First-principles data

conversion of adsorbed Mo(NH3)F3 to adsorbed Mo(NH2)(HF)F2 on Mo/N-terminated β-Mo2N(001) by rev-vdW-DF2 → N-H distance in the transition state (breaking bond) 1.41 Å, F-H distance in the transition state (forming bond) 1.10 Å, magnitude of the transition state's imaginary frequency (rigid slab) 416 cm-1, net Bader charge on the adsorbate in the transition state -0.89 e, zero-point correction to the forward barrier -0.12 eV
CHNH2* dissociation to CHNH* + H* at the (10-15) surface of ruthenium by rev-vdW-DF2 → N-H distance in the transition state (breaking bond) 1.38 Å, magnitude of the transition state's imaginary frequency (rigid slab) 1263 cm-1, net Bader charge on the adsorbate in the transition state -0.50 e, zero-point correction to the forward barrier -0.20 eV
N(CH3)2* + N2H4* → HN(CH3)2* + NH2NH* on Mo(111) by rev-vdW-DF2 → N-H distance in the transition state (breaking bond) 1.20 Å, N-H distance in the transition state (forming bond) 1.44 Å, magnitude of the transition state's imaginary frequency (rigid slab) 717 cm-1, net Bader charge on the adsorbate in the transition state -0.58 e, zero-point correction to the forward barrier -0.10 eV
dissociation of Ta(NH)I2* into TaNI2* and H* on N-terminated ε-TaN(10-11) by rev-vdW-DF2 → N-H distance in the transition state (breaking bond) 1.37 Å, magnitude of the transition state's imaginary frequency (rigid slab) 1626 cm-1, net Bader charge on the adsorbate in the transition state -0.55 e, zero-point correction to the forward barrier -0.13 eV
NH2* → NH* + H* on Ir(111) precovered with 5.8 × 10¹⁴ NH cm⁻², 1.03 nm² surface supercell by rev-vdW-DF2 → N-H distance in the transition state (breaking bond) 1.53 Å, magnitude of the transition state's imaginary frequency (rigid slab) 1192 cm-1, net Bader charge on the adsorbate in the transition state -0.42 e, zero-point correction to the forward barrier -0.22 eV
reaction NH3* + F* → NH2* + HF* on the N/Ti-terminated TiN(100) surface by rev-vdW-DF2 (remark: freeing the products takes more than this barrier; a reactant or product has no intact minimum) → N-H distance in the transition state (breaking bond) 3.71 Å, H-F distance in the transition state (forming bond) 0.95 Å, magnitude of the transition state's imaginary frequency (rigid slab) 296 cm-1, net Bader charge on the adsorbate in the transition state -0.58 e, zero-point correction to the forward barrier -0.13 eV
the reaction CH3NHC* → CH3NC* + H* on Rh(111) by rev-vdW-DF2 → N-H distance in the transition state (breaking bond) 1.48 Å, magnitude of the transition state's imaginary frequency (rigid slab) 1238 cm-1, net Bader charge on the adsorbate in the transition state -0.20 e, zero-point correction to the forward barrier -0.22 eV
CH3NH2* dissociation to CH3NH* + H* at the (110) surface of tungsten by rev-vdW-DF2 → N-H distance in the transition state (breaking bond) 1.33 Å, magnitude of the transition state's imaginary frequency (rigid slab) 1259 cm-1, net Bader charge on the adsorbate in the transition state -0.29 e, zero-point correction to the forward barrier -0.20 eV
the reaction CH3C(CH3)NH* → CH3C(CH3)N* + H* on Si-terminated hexagonal MoSi2(10-11) by rev-vdW-DF2 → N-H distance in the transition state (breaking bond) 1.32 Å, magnitude of the transition state's imaginary frequency (rigid slab) 1009 cm-1, net Bader charge on the adsorbate in the transition state -0.54 e, zero-point correction to the forward barrier -0.21 eV
H atom transfer from adsorbed CHNH2 to the Si-terminated C54-TiSi2(111) surface, leaving CHNH* by rev-vdW-DF2 → N-H distance in the transition state (breaking bond) 1.31 Å, magnitude of the transition state's imaginary frequency (rigid slab) 1057 cm-1, net Bader charge on the adsorbate in the transition state -1.44 e, zero-point correction to the forward barrier -0.18 eV